{"compound": "monoclinic NiCs3Br5", "space_group": "C2/m", "method": "r²SCAN+U+rVV10", "magnetic moment per atom [Bohr magnetons per atom]": 0.22}
{"compound": "orthorhombic In4IrS", "space_group": "Imma", "method": "r2SCAN", "electronic DOS at the Fermi energy [per eV per atom]": 0.29}
{"compound": "orthorhombic In", "space_group": "Cmce", "method": "r2SCAN", "⟨V_Bader⟩(In) [Å3]": 28.9}
{"compound": "C13H15Cl4NO4", "space_group": "P21", "method": "r²SCAN+rVV10 shifted to the HSE06 gap", "refractive index at 589 nm at 37° to the c axis": 1.68, "refractive index for 589 nm light polarised parallel to the b-axis": 1.72, "589 nm refractive index along an indicatrix axis inclined at 34° to a": 1.83}
{"compound": "monoclinic BiYTl2Se4", "space_group": "P2/m", "method": "r²SCAN+rVV10", "electron density-of-states effective mass [m₀]": 0.28, "effective density of states in the conduction band at 300 K [per cm³]": 3.8e+18, "CB1–CB2 separation [eV]": 0.42, "hole effective mass mh* [m₀]": 0.38, "m*_DOS,h [m₀]": 0.39, "Nv at 300 K [per cm³]": 6e+18}
{"compound": "La2CuSi", "space_group": "Amm2", "method": "r2SCAN", "shear modulus of elasticity [GPa]": 23.4, "Young's modulus of elasticity [GPa]": 61.0, "Poisson's ratio ν": 0.30, "volumetric mass density [g/cc]": 5.95, "bulk modulus (K) [GPa]": 51.4, "universal elastic anisotropy (AU)": 0.74}
{"compound": "tetragonal SnAg15Mg4", "space_group": "P4/mmm", "system": "119Sn Mössbauer spectrum", "method": "r2SCAN", "Sn IS vs. CaSnO3 or SnO2 [mm/s]": 2.06}
{"compound": "tetragonal Zn2ScSr", "space_group": "P4/mmm", "method": "r2SCAN", "color coordinate L*": 77, "redness (a*)": 2, "b*": -2, "metric chroma C*ab": 3}
{"compound": "orthorhombic Mo3NbTa4", "space_group": "Pmmm", "method": "r2SCAN", "elastic modulus c11 [GPa]": 336, "elastic modulus c12 [GPa]": 174, "elastic modulus c13 [GPa]": 162, "elastic modulus c22 [GPa]": 286, "elastic modulus c23 [GPa]": 209, "elastic modulus c33 [GPa]": 301}
{"compound": "monoclinic Ga3Au8Ca3", "space_group": "C2/m", "method": "r2SCAN", "shear modulus of elasticity [GPa]": 25.5, "Young's modulus of elasticity [GPa]": 69.8, "Poisson's ratio ν": 0.37, "volumetric mass density [g/cc]": 11.3, "bulk modulus (K) [GPa]": 86.6, "universal elastic anisotropy (AU)": 0.27}
{"compound": "hexagonal Zn3Ni2Ca", "space_group": "P6/mmm", "method": "r2SCAN", "unscreened Drude plasma frequency ħω_p [eV]": 5.65, "smallest principal value of unscreened ħω_p [eV]": 4.50, "lowest plasmon energy [eV]": 11.89, "Q_LSP (−ε′/ε″) at 633 nm": 0.14, "fraction of incident sunlight absorbed by an opaque specimen [%]": 36, "T_lum (film thickness 10 nm) [%]": 30}
{"compound": "tetragonal Al2NbTa2", "space_group": "P4/mbm", "method": "r2SCAN", "density of states at the Fermi energy including spin-orbit interaction [per eV per atom]": 0.33, "atomization energy per atom with SOC [eV per atom]": 5.98}
{"compound": "tetragonal OsCeSi", "space_group": "P4/nmm", "method": "r2SCAN", "remark": "metallic, and in good metals electrons carry most of the heat", "bulk-to-shear modulus ratio": 1.82, "vl [km/s]": 3.88, "transverse sound velocity [km/s]": 2.19, "mean acoustic wave velocity [km/s]": 2.43, "TD [K]": 265, "κ_min [W/mK]": 0.61}
{"compound": "orthorhombic ordered In0.2Al0.8Sb", "space_group": "Imm2", "method": "r²SCAN+rVV10", "⟨V_Bader⟩(In) [Å3]": 26.5, "⟨V_Bader⟩(Al) [Å3]": 10.3, "⟨V_Bader⟩(Sb) [Å3]": 46.8}
{"compound": "hexagonal Zn3Mg3La2Ge3", "space_group": "P-62m", "method": "r2SCAN", "ρ × λ (worst axis) [×10⁻¹⁶ Ω m²]": 178}
{"compound": "monoclinic Ni4Fe3Zr2", "space_group": "C2/m", "method": "r2SCAN", "⟨V_Bader⟩(Zr) [Å3]": 13.3, "⟨V_Bader⟩(Fe) [Å3]": 12.5, "⟨V_Bader⟩(Ni) [Å3]": 13.9}
{"compound": "Sc8CTe4S3", "space_group": "R-3m", "method": "r2SCAN", "density of states at the Fermi energy including spin-orbit interaction [per eV per atom]": 0.37}
{"compound": "PdPtCuAu", "space_group": "P4mm", "method": "r2SCAN", "cell volume per atom [Å3/atom]": 14.8}
{"compound": "trigonal Pb2SICl", "space_group": "P3m1", "method": "r²SCAN+rVV10 shifted to the HSE06 gap", "refractive index n (λ → ∞)": 2.53, "electronic dielectric constant": 6.42, "real refractive index (589 nm)": 2.75, "zero-frequency electronic birefringence Δn(0)": 0.022, "Δn(589 nm)": 0.033, "energy at which direct absorption first reaches 1 per micrometre [eV]": 2.89}
{"compound": "monoclinic Au2PdRhBa8", "space_group": "P2/m", "method": "r2SCAN", "avg. Bader charge (Ba) [e]": 0.90, "avg. Bader charge (Rh) [e]": -2.01, "avg. Bader charge (Pd) [e]": -1.77, "avg. Bader charge (Au) [e]": -1.70}
{"compound": "hexagonal ordered InSe0.75S0.25", "space_group": "P63mc", "method": "r²SCAN+SOC", "spin-orbit-induced spin splitting in the valence band [meV]": 5, "valence-band linear Rashba/Dresselhaus spin-splitting coefficient [eV Å]": 0.11, "conduction-band spin splitting [meV]": 0.00, "CB spin-splitting coefficient α [eV Å]": 0.18}
{"compound": "monoclinic HfK3S3", "space_group": "C2/m", "method": "r2SCAN", "r2SCAN Eg w/o SOC [eV]": 0.58}
{"compound": "Na3Tl3SnCl8", "space_group": "R-3m", "method": "HSE06", "calculated band gap Eg [eV]": 3.15}
{"compound": "tetragonal Pu2CuLiO2Se2", "space_group": "P-4m2", "method": "r2SCAN", "electron density-of-states effective mass [m₀]": 2.9, "effective density of states in the conduction band at 300 K [per cm³]": 1.3e+20, "energy offset of the next same-spin conduction band [eV]": 0.03, "energy separation to the opposite-spin conduction band minimum [eV]": 1.09, "hole effective mass mh* [m₀]": 6.7, "m*_DOS,h [m₀]": 6.9}